Relaxed structures from a DFT study of interstitial Pt in Al7BN8 (Cm)

They can include metastable forms and reference structures, such as a clean host or a free molecule. Learned potentials proposed many of the starting structures, and made any amorphous part.

A periodic cell (Al105B15N120Pt, charge +2), relaxed in r2SCAN with forces of up to 0.13 eV/Å left:
241
Lattice="9.7746 -9.1373 5.2844 -9.7746 -9.1373 -5.2844 4.8652 -9.1373 -10.5552" pbc="T T T"
Al 0.05 -22.835 -13.125
Al 0.05 -19.807 -13.125
N -1.87 -19.704 -13.085
N -1.867 -17.015 -13.064
Al -4.831 -16.76 -13.132
Al 0.045 -16.824 -13.125
N 0.824 -21.321 -12.281
B -2.437 -18.326 -12.307
N 0.654 -18.308 -12.256
Al -2.392 -15.408 -12.256
N -4.224 -15.244 -12.254
N 0.862 -15.324 -12.246
N 2.995 -21.321 -10.659
N -1.91 -18.293 -10.665
N 2.97 -15.248 -10.661
N 3.034 -12.183 -10.569
N 3.128 -24.359 -10.517
Al 0.12 -21.321 -10.529
Al 4.886 -21.32 -10.541
Al -0.014 -18.294 -10.543
N 3.128 -18.283 -10.517
Al 0.101 -15.252 -10.518
Al -4.92 -15.249 -10.546
N -1.782 -15.226 -10.524
Al 4.866 -15.233 -10.543
Al -0.075 -12.183 -10.497
Al 4.866 -9.134 -10.543
N -2.017 -12.183 -10.311
N 5.497 -25.911 -9.623
Al 2.489 -22.864 -9.636
N 5.522 -22.823 -9.612
N 0.619 -19.78 -9.624
Al 2.489 -19.777 -9.636
N 5.522 -19.818 -9.612
Al -2.396 -16.757 -9.632
N 0.598 -16.788 -9.623
Al 2.477 -16.799 -9.625
N -4.276 -16.731 -9.642
N 5.497 -16.731 -9.623
N -4.331 -13.755 -9.589
N 0.567 -13.683 -9.646
Al 2.459 -13.689 -9.647
N 5.454 -13.72 -9.638
N 0.566 -10.683 -9.646
Al 2.459 -10.678 -9.647
N 5.454 -10.647 -9.639
Al -2.465 -13.86 -9.481
N 8.158 -23.359 -8.133
N 8.158 -19.282 -8.133
Al 4.946 -22.914 -7.851
Pt 8.055 -21.32 -7.878
Al 0.069 -19.811 -7.856
Al 4.946 -19.727 -7.852
Al 4.925 -13.687 -7.856
Al 4.925 -10.68 -7.856
N 3.059 -22.952 -7.791
N 3.059 -19.69 -7.791
N 3.031 -16.883 -7.787
Al 0.064 -16.747 -7.846
Al 4.944 -16.744 -7.848
Al 9.819 -16.68 -7.841
N -1.848 -16.626 -7.793
N 7.908 -16.488 -7.781
N 7.905 -13.8 -7.8
Al -4.86 -13.707 -7.801
Al 0.064 -13.726 -7.837
N 3.005 -13.578 -7.813
N -6.765 -10.793 -7.795
N 3.005 -10.789 -7.813
Al -4.86 -10.658 -7.801
Al 0.064 -10.642 -7.837
N 3.031 -7.483 -7.787
N -1.856 -13.859 -7.721
N -1.856 -10.507 -7.721
N 10.105 -21.321 -7.081
N 0.665 -21.321 -6.997
Al 2.492 -21.321 -6.98
N 0.828 -18.279 -7.012
B 2.444 -18.261 -6.981
N 5.551 -18.26 -6.97
N 10.637 -18.179 -6.961
Al 7.383 -18.095 -6.972
N -4.076 -15.235 -6.994
N 0.652 -15.235 -6.985
Al 2.492 -15.227 -6.978
N 5.683 -15.209 -7.017
B 7.338 -15.178 -7.023
N 10.429 -15.197 -6.971
B -7.341 -12.183 -6.989
N -4.243 -12.183 -6.983
N 0.797 -12.184 -7.014
B 2.433 -12.183 -7.001
N 5.518 -12.183 -6.996
Al 7.359 -12.183 -6.97
N 5.683 -9.157 -7.017
N -4.075 -9.131 -6.994
N 0.652 -9.132 -6.985
Al 2.491 -9.141 -6.978
N 5.711 -21.32 -6.853
B -2.433 -15.234 -6.947
Al -2.402 -12.183 -6.943
B -2.433 -9.133 -6.947
B 7.025 -21.32 -6.236
N 2.963 -18.277 -5.399
N 12.744 -18.256 -5.377
N -1.913 -15.233 -5.372
N 7.865 -15.211 -5.381
N -6.805 -12.183 -5.409
N 2.966 -12.183 -5.415
N -1.913 -9.133 -5.373
N 2.963 -6.089 -5.399
Al 0.13 -18.262 -5.261
Al 4.855 -18.255 -5.262
Al -0.011 -15.226 -5.266
N 3.132 -15.227 -5.257
Al 5.01 -15.219 -5.258
Al 9.76 -15.209 -5.258
Al -4.901 -12.184 -5.26
Al 4.868 -12.183 -5.281
N 8.021 -12.183 -5.253
N -6.643 -9.164 -5.265
Al -0.011 -9.141 -5.266
N 3.132 -9.139 -5.257
Al 5.01 -9.147 -5.258
N -1.735 -6.117 -5.269
Al 0.13 -6.105 -5.261
N 3.062 -21.32 -5.226
N 7.993 -18.277 -5.24
Al 9.875 -18.251 -5.234
N -1.753 -12.183 -5.233
Al 0.123 -12.184 -5.245
Al -4.767 -9.145 -5.242
Al 4.871 -21.32 -5.067
Al -2.393 -16.785 -4.352
N 5.499 -16.772 -4.358
N 0.609 -16.723 -4.354
Al 2.485 -16.714 -4.376
N 0.614 -13.73 -4.351
Al 2.496 -13.733 -4.371
N 5.497 -13.675 -4.366
Al 7.376 -13.665 -4.362
N 5.497 -10.691 -4.366
Al 7.376 -10.701 -4.361
Al -7.296 -10.645 -4.369
N 0.615 -10.637 -4.352
Al 2.496 -10.633 -4.371
Al -7.263 -7.68 -4.372
Al 2.485 -7.652 -4.377
Al -2.393 -7.581 -4.352
N 0.609 -7.644 -4.354
N 0.58 -19.815 -4.347
Al 2.451 -19.809 -4.344
N 5.444 -19.748 -4.305
Al 7.378 -16.747 -4.348
N 10.372 -16.715 -4.338
Al 12.252 -16.704 -4.34
N -4.273 -13.678 -4.346
Al -2.391 -13.672 -4.345
N 10.393 -13.723 -4.339
N -4.273 -10.689 -4.346
Al -2.391 -10.694 -4.345
N -4.283 -7.588 -4.343
N 0.58 -4.552 -4.347
Al 2.451 -4.557 -4.343
Al 7.309 -19.644 -4.196
Al -4.63 -4.793 -2.698
Al 0.076 -16.762 -2.578
Al 9.839 -16.758 -2.562
N 3.033 -16.655 -2.551
Al 4.954 -16.747 -2.584
Al 0.089 -13.693 -2.571
Al 4.967 -13.719 -2.594
Al 9.843 -13.693 -2.571
Al 0.089 -10.674 -2.572
Al 4.967 -10.647 -2.594
N 3.033 -7.711 -2.551
Al 0.076 -7.605 -2.578
Al 4.955 -7.619 -2.584
Al 0.043 -4.577 -2.57
N -1.837 -16.865 -2.502
N 7.927 -16.878 -2.509
N 3.052 -13.826 -2.53
N -1.827 -13.572 -2.508
N 7.931 -13.577 -2.52
N -1.827 -10.795 -2.508
N 7.932 -10.789 -2.52
N 3.052 -10.54 -2.53
N -1.837 -7.501 -2.502
N -1.9 -4.676 -2.539
N 3.01 -4.436 -2.51
N 5.723 -12.183 -1.764
Al -2.401 -3.046 -1.752
N 0.64 -18.28 -1.712
Al 2.482 -18.281 -1.701
B 2.469 -15.288 -1.749
Al -2.373 -15.205 -1.69
N 0.823 -15.237 -1.735
N 5.557 -15.237 -1.742
Al 7.393 -15.229 -1.708
N 10.602 -15.225 -1.727
B 12.219 -15.243 -1.696
B -2.412 -12.183 -1.718
N 0.688 -12.183 -1.694
Al 2.526 -12.183 -1.72
B 7.363 -12.183 -1.743
Al -2.373 -9.162 -1.69
N 0.823 -9.13 -1.736
B 2.469 -9.078 -1.749
N 5.557 -9.129 -1.742
Al 7.393 -9.137 -1.708
B -2.421 -6.191 -1.671
N 0.64 -6.086 -1.712
Al 2.482 -6.086 -1.701
N 0.788 -3.046 -1.733
N 3.004 -15.317 -0.241
N 7.906 -12.183 -0.15
N 3.004 -9.05 -0.242
Al 4.907 -15.252 -0.035
Al 0.127 -15.241 0.022
Al 5.091 -12.183 -0.007
Al 9.787 -12.183 -0.001
Al 0.127 -9.125 0.021
Al 4.907 -9.116 -0.035
N 8.039 -9.112 0.016
N 3.131 -6.065 0.019
Al 5.007 -6.085 0.043
Al 0.088 -3.046 0.012
N 3.173 -12.183 0.067
Al 2.515 -13.835 0.748
Al 2.515 -10.53 0.748
N 5.596 -13.745 0.832
N 5.597 -10.622 0.832
Al 7.452 -13.734 0.858
Al 7.452 -10.632 0.858
N 5.492 -7.642 0.941
Al 2.512 -7.549 0.912
Al 2.479 -4.584 0.915
Al 5.146 -10.436 2.587
Al 9.818 -10.653 2.715
N 7.875 -10.553 2.746
B 7.354 -9.038 3.613

A periodic cell (Al42B6N48Pt, charge -2), relaxed in r2SCAN with forces of up to 0.15 eV/Å left:
97
Lattice="9.7657 0 0.0055 4.8829 -9.1373 0.0027 -0.0177 0 -10.5579" pbc="T T T"
N 12.97 -6.089 -10.539
Al 4.92 -3.075 -10.536
N 8.047 -3.095 -10.511
Al 9.926 -3.065 -10.518
Al 5.06 -0.005 -10.536
Al 9.695 -6.111 -10.435
Al 7.42 -7.495 -9.868
N 5.514 -7.641 -9.693
N 10.579 -7.635 -9.72
Al 12.413 -7.615 -9.662
Al 7.49 -4.66 -9.573
Al 2.536 -4.621 -9.633
N 5.563 -4.569 -9.632
N 10.463 -4.57 -9.649
N 5.501 -1.561 -9.623
Al 7.39 -1.592 -9.63
Al 2.521 -1.491 -9.618
N 10.404 -1.51 -9.614
N 8.553 -6.171 -8.691
Al 10.094 -7.476 -7.963
Al 9.725 -4.684 -7.918
Al 5.013 -4.559 -7.857
Al 5.123 -7.662 -7.845
N 12.912 -7.514 -7.785
N 3.118 -4.769 -7.79
N 3.026 -1.654 -7.763
Al 9.787 -1.656 -7.846
N 7.897 -1.575 -7.793
Al 4.94 -1.495 -7.837
Pt 7.863 -8.041 -7.656
N 7.839 -4.118 -7.691
Al 7.44 -5.82 -7.056
N 10.451 -9.105 -6.993
Al 12.305 -9.107 -6.96
N 5.589 -6.069 -6.994
N 10.752 -6.068 -6.97
B 12.321 -6.094 -6.981
Al 2.469 -3.226 -6.954
N 10.399 -3.165 -6.99
N 5.669 -2.984 -6.977
B 7.311 -2.923 -6.979
N 0.715 -0.209 -6.921
B 2.319 -0.476 -6.778
Al 4.93 -6.116 -5.284
N 8.054 -6.075 -5.294
Al 9.934 -6.115 -5.274
N 12.817 -6.128 -5.349
Al 9.757 -3.098 -5.271
N 7.866 -2.995 -5.343
N 2.98 -0.189 -5.252
Al 4.888 -0.032 -5.274
N 3.122 -3.125 -5.222
Al 4.995 -3.056 -5.246
Al 0.085 -0.076 -5.199
N 7.994 -0.018 -5.206
Al 7.403 -7.634 -4.451
N 10.389 -7.661 -4.353
N 5.523 -7.638 -4.391
N 5.519 -4.603 -4.37
Al 7.397 -4.58 -4.402
Al 12.269 -7.659 -4.339
Al 2.512 -4.605 -4.331
N 10.407 -4.586 -4.334
Al 2.482 -1.68 -4.272
N 10.373 -1.619 -4.309
N 5.498 -1.522 -4.33
Al 7.371 -1.504 -4.316
Al 4.981 -7.65 -2.605
Al 9.85 -7.613 -2.568
N 7.94 -7.54 -2.628
N 7.943 -4.676 -2.607
Al 4.965 -4.572 -2.598
Al 9.859 -4.619 -2.557
Al 4.981 -1.563 -2.554
N 12.829 -7.767 -2.505
N 3.059 -4.477 -2.499
N 3.067 -1.72 -2.472
Al 9.848 -1.555 -2.545
N 7.94 -1.423 -2.486
B 7.353 -6.075 -1.855
N 5.698 -6.105 -1.822
N 10.434 -6.118 -1.671
Al 12.273 -6.122 -1.668
B 2.496 -3.071 -1.681
N 5.576 -3.08 -1.705
Al 7.418 -3.096 -1.68
N 10.618 -3.072 -1.714
N 0.699 -0.025 -1.737
Al 2.542 -0.021 -1.747
N 5.739 -0.028 -1.74
B 7.378 -0.04 -1.705
N 7.836 -6.063 -0.441
N 3.039 -3.058 -0.104
N 7.941 -0.058 -0.134
N 8.075 -9.135 -0.018
Al 5.085 -6.079 -0.022
Al 0.061 -0.03 -0.009

A periodic cell (Al42B6N48Pt, charge -3, atomic moments summing to 0.4 μB), relaxed in r2SCAN with forces of up to 0.21 eV/Å left:
97
Lattice="9.7657 0 0.0055 4.8829 -9.1373 0.0027 -0.0177 0 -10.5579" pbc="T T T"
N 12.958 -6.109 -10.546
Al 9.894 -3.074 -10.535
N 8.008 -3.035 -10.527
N 3.155 -0.018 -10.543
Al 5.046 0.001 -10.543
Al 9.97 -6.118 -10.332
Al 2.501 -1.534 -9.671
N 10.39 -1.519 -9.65
N 5.496 -7.671 -9.616
N 10.551 -7.699 -9.599
Al 12.385 -7.618 -9.625
Al 2.599 -4.599 -9.639
N 5.463 -4.508 -9.618
N 10.532 -4.52 -9.616
N 5.502 -1.552 -9.639
Al 7.384 -1.522 -9.648
Al 7.41 -7.752 -9.418
Al 7.381 -4.439 -9.415
N 8.509 -6.115 -8.829
Al 9.707 -7.559 -7.91
Al 9.701 -4.663 -7.923
Al 9.797 -1.586 -7.872
Al 4.911 -1.48 -7.863
Al 4.985 -7.646 -7.834
N 12.849 -7.483 -7.763
N 3.072 -4.735 -7.776
Al 4.973 -4.555 -7.834
N 3.005 -1.528 -7.822
N 7.889 -1.542 -7.81
N 7.812 -8.061 -7.626
N 7.811 -4.147 -7.635
Al 7.454 -6.1 -7.188
N 10.371 -9.099 -6.993
Al 12.21 -9.085 -6.978
N 5.582 -6.097 -7.042
N 10.63 -6.105 -7.007
B 12.221 -6.106 -6.998
Al 2.446 -3.126 -7.001
N 10.373 -3.113 -7.017
N 5.636 -2.97 -6.992
N 0.754 -0.1 -6.999
B 7.295 -2.925 -6.949
B 2.409 -0.145 -6.949
N 8.012 -6.088 -5.399
N 12.75 -6.106 -5.382
N 7.832 -2.948 -5.39
N 2.939 -0.119 -5.386
Al 4.872 -6.098 -5.337
Al 9.884 -6.11 -5.292
N 3.075 -3.08 -5.261
Al 9.724 -3.069 -5.3
Al 4.944 -3.011 -5.271
Al 0.058 -0.055 -5.279
Al 4.837 -0.006 -5.266
N 7.959 -0.001 -5.243
Al 7.333 -7.616 -4.568
Al 7.338 -4.562 -4.556
N 5.456 -7.621 -4.458
N 10.365 -7.637 -4.365
Al 12.231 -7.646 -4.356
Al 2.452 -4.571 -4.38
N 5.458 -4.577 -4.44
N 10.349 -4.569 -4.368
N 10.337 -1.582 -4.357
Al 2.448 -1.609 -4.342
N 5.465 -1.501 -4.345
Al 7.339 -1.475 -4.321
N 7.798 -7.414 -2.787
N 7.863 -4.592 -2.765
Al 4.939 -7.662 -2.668
Al 4.871 -4.493 -2.666
Al 9.745 -7.709 -2.595
Al 9.792 -4.644 -2.589
Al 9.856 -1.536 -2.569
Al 4.865 -1.428 -2.575
N 12.816 -7.772 -2.534
N 2.98 -4.476 -2.544
N 2.949 -1.779 -2.512
N 7.95 -1.4 -2.504
B 7.143 -6.039 -2.289
N 5.54 -6.058 -1.949
N 5.596 -9.13 -1.756
Al 7.477 -9.106 -1.801
N 5.516 -3.017 -1.76
N 10.402 -6.157 -1.69
Al 12.267 -6.139 -1.7
B 2.424 -3.09 -1.748
Al 7.363 -3.052 -1.726
N 10.541 -3.098 -1.738
N 5.822 -0.016 -1.696
B 7.394 -0.02 -1.703
Pt 7.774 -6.077 -0.467
N 3.019 -3.062 -0.151
N 7.968 -0.018 -0.13
Al 5.141 -6.09 -0.025
Al 4.904 -3.032 -0.025
Al 0.079 -0.015 -0.025

A periodic cell (Al105B15N120Pt, charge -3, atomic moments summing to 0.5 μB), relaxed in r2SCAN with forces of up to 0.10 eV/Å left:
241
Lattice="9.7746 -9.1373 5.2844 -9.7746 -9.1373 -5.2844 4.8652 -9.1373 -10.5552" pbc="T T T"
Al 0.052 -22.85 -13.113
Al 0.055 -19.789 -13.113
N -1.848 -19.675 -13.078
N -1.845 -16.878 -13.071
Al 0.062 -16.778 -13.127
Al -4.849 -16.742 -13.117
N 0.807 -21.32 -12.273
B -2.425 -18.232 -12.254
N 0.771 -15.277 -12.272
N -4.221 -15.226 -12.263
Al -2.378 -15.226 -12.252
N 0.646 -18.287 -12.246
N 2.971 -15.342 -10.75
N -1.89 -18.264 -10.665
N -1.879 -12.18 -10.67
N 3.183 -12.181 -10.685
N 2.982 -21.321 -10.648
Al 0.032 -12.179 -10.572
N 3.126 -24.344 -10.501
Al 0.122 -21.319 -10.514
Al 4.882 -21.322 -10.517
Al 0.001 -18.28 -10.527
N 3.13 -18.301 -10.506
Al -4.879 -15.22 -10.543
N -1.763 -15.237 -10.516
Al 0.108 -15.249 -10.523
Al 2.482 -10.575 -9.875
Al 2.491 -13.767 -9.839
N 5.586 -13.731 -9.692
N 5.611 -10.64 -9.706
N 5.481 -25.926 -9.61
Al 2.492 -22.861 -9.608
N 5.507 -22.821 -9.609
N 0.618 -19.78 -9.613
Al 2.494 -19.781 -9.61
N 5.507 -19.821 -9.61
N 0.614 -16.783 -9.605
Al 2.5 -16.801 -9.614
N -4.267 -16.723 -9.622
Al -2.391 -16.723 -9.621
N 5.487 -16.716 -9.618
N -4.245 -13.724 -9.628
Al -2.366 -13.731 -9.634
N 0.607 -13.691 -9.636
N 0.6 -10.662 -9.641
N 3.303 -10.047 -8.254
N 3.233 -14.185 -8.148
Pt 3.056 -12.113 -8.066
Al 5.051 -13.768 -7.919
Al -4.792 -13.69 -7.854
Al -4.793 -10.671 -7.853
Al 5.077 -10.58 -7.936
N 3.046 -22.926 -7.776
Al 4.96 -22.849 -7.831
N 7.943 -22.716 -7.776
N 7.943 -19.924 -7.777
Al 0.055 -19.818 -7.836
Al 4.962 -19.796 -7.832
N 3.046 -19.707 -7.774
N 3.035 -17.004 -7.759
Al 0.067 -16.756 -7.833
Al 4.951 -16.772 -7.84
Al 9.832 -16.72 -7.847
N -1.845 -16.631 -7.78
N 7.922 -16.621 -7.79
N -1.826 -13.83 -7.788
N 7.922 -13.828 -7.793
Al 0.099 -13.723 -7.828
N -6.693 -10.777 -7.8
Al 0.085 -10.634 -7.831
N -1.836 -10.529 -7.791
N 3.014 -7.36 -7.737
N 0.639 -21.317 -6.954
N 5.724 -21.321 -6.993
B 7.364 -21.321 -6.981
N 10.477 -21.318 -6.997
N 0.816 -18.29 -6.999
B 2.473 -18.307 -6.996
N 5.558 -18.282 -6.978
Al 7.401 -18.277 -6.969
N 10.536 -18.221 -6.996
Al 2.504 -15.362 -6.987
N 5.75 -15.262 -6.987
B 7.344 -15.262 -6.975
N -4.049 -15.225 -7.011
B -2.423 -15.231 -6.986
N 0.667 -15.243 -6.968
N 10.417 -15.214 -6.964
B -7.29 -12.184 -7.008
N -4.191 -12.181 -6.992
Al -2.353 -12.18 -6.963
N 5.55 -12.181 -6.971
Al 7.388 -12.182 -6.974
N -4.052 -9.133 -7.012
B -2.428 -9.127 -6.988
N 0.646 -9.112 -6.974
Al 2.491 -9.061 -6.968
N 5.766 -9.099 -6.981
Al 2.479 -21.32 -6.942
N 0.62 -12.181 -6.817
B 2.101 -11.847 -6.361
N 12.737 -18.145 -5.5
N 3.003 -18.289 -5.372
N -1.909 -15.23 -5.398
N 7.877 -15.233 -5.386
N -6.705 -12.187 -5.405
N -1.915 -9.13 -5.396
N 3.003 -6.068 -5.364
Al 4.896 -18.28 -5.26
Al -0.015 -15.24 -5.258
Al 5.001 -15.227 -5.253
Al -4.835 -12.183 -5.272
Al 4.838 -12.181 -5.264
N 8.024 -12.181 -5.251
N -6.605 -9.12 -5.268
Al -4.74 -9.12 -5.256
Al -0.02 -9.125 -5.261
N 3.153 -21.317 -5.23
Al 5.025 -21.319 -5.238
Al 0.121 -18.286 -5.243
N 8.004 -18.258 -5.232
Al 9.875 -18.242 -5.244
N 3.118 -15.236 -5.244
Al 9.772 -15.219 -5.244
N -1.846 -12.183 -5.187
N 3.143 -9.108 -5.229
Al 5.014 -9.128 -5.249
Al 0.12 -6.077 -5.242
Al -0.014 -12.186 -5.093
N 2.913 -12.207 -5.087
N 0.638 -19.806 -4.36
Al 7.405 -19.767 -4.351
Al -2.381 -16.805 -4.367
N 5.481 -13.684 -4.359
Al 7.366 -13.679 -4.381
N 5.485 -10.681 -4.361
Al 7.368 -10.683 -4.381
Al -7.192 -10.638 -4.398
Al -7.273 -7.657 -4.355
Al -2.379 -7.554 -4.361
N 0.622 -7.634 -4.351
N 0.637 -4.555 -4.36
Al 2.496 -19.831 -4.343
N 5.526 -19.774 -4.345
N 5.494 -16.77 -4.341
Al 7.374 -16.771 -4.339
N 0.622 -16.73 -4.35
Al 2.499 -16.745 -4.348
N 10.383 -16.714 -4.323
Al 12.273 -16.712 -4.315
N 0.561 -13.755 -4.291
Al 2.444 -13.808 -4.264
N -4.277 -13.697 -4.336
Al -2.41 -13.702 -4.323
N 10.39 -13.721 -4.329
N -4.277 -10.667 -4.337
Al -2.408 -10.662 -4.324
N 0.548 -10.61 -4.287
Al 2.44 -10.561 -4.303
N -4.259 -7.584 -4.348
Al 2.502 -7.613 -4.347
Al 2.495 -4.529 -4.342
N -1.836 -16.757 -2.558
Al 0.07 -16.772 -2.568
Al 4.958 -16.738 -2.561
Al 9.838 -16.738 -2.551
Al 4.947 -13.724 -2.575
Al 9.827 -13.679 -2.551
N 7.913 -13.6 -2.573
N 7.916 -10.759 -2.574
Al 4.942 -10.636 -2.58
Al 0.073 -7.593 -2.571
Al 4.96 -7.622 -2.562
Al -4.752 -4.565 -2.569
Al -0.014 -4.517 -2.603
N 7.921 -16.863 -2.499
N 3.044 -16.632 -2.503
N 3.028 -13.867 -2.461
Al 0.059 -13.711 -2.513
N -1.851 -13.559 -2.481
N -1.853 -10.808 -2.48
Al 0.058 -10.654 -2.511
N 3.023 -10.496 -2.475
N 3.046 -7.728 -2.501
N -1.834 -7.601 -2.546
N -1.899 -4.94 -2.45
N 3.082 -4.447 -2.517
Al -2.272 -3.045 -1.957
N 5.667 -12.179 -1.772
B 7.335 -12.18 -1.774
N 0.657 -18.296 -1.73
Al 2.49 -18.291 -1.699
Al -2.381 -15.2 -1.674
N 0.828 -15.243 -1.695
B 2.464 -15.233 -1.674
N 5.545 -15.226 -1.702
Al 7.39 -15.201 -1.678
N 10.583 -15.204 -1.713
B 12.242 -15.204 -1.708
B -2.419 -12.182 -1.701
N 0.664 -12.183 -1.685
Al 2.51 -12.178 -1.682
Al -2.379 -9.166 -1.677
Al 7.391 -9.16 -1.68
N 0.83 -9.122 -1.698
B 2.465 -9.133 -1.684
N 5.547 -9.136 -1.706
B -2.407 -6.188 -1.722
N 0.66 -6.067 -1.735
Al 2.493 -6.071 -1.702
N 0.912 -3.046 -1.744
N 7.829 -12.18 -0.319
N 2.997 -15.237 -0.085
N 2.999 -9.131 -0.089
Al 4.909 -15.215 0.027
N 8.023 -15.187 0.046
N 3.154 -12.183 0.038
Al 5.052 -12.182 0.022
Al 4.91 -9.15 0.024
N 8.024 -9.173 0.043
Al 0.009 -6.081 -0.013
N 3.164 -6.103 0.017
Al 5.03 -6.103 0.026
Al 0.198 -3.044 -0.013
Al -0.001 -0.013 -0.003
Al 0.135 -15.237 0.057
Al 9.7 -12.181 0.077
Al 0.14 -9.132 0.052
Al 2.53 -13.673 0.938
N 5.522 -13.721 0.929
Al 2.532 -10.693 0.937
N 5.522 -10.642 0.926
Al 2.507 -7.574 0.923
N 5.512 -7.639 0.93
Al 2.567 -4.591 0.892
Al 7.451 -13.611 0.992
Al 7.449 -10.75 0.988
Al 5.022 -10.661 2.712
Al 9.761 -10.707 2.682
N 7.873 -10.286 2.825
B 7.368 -9.029 3.549
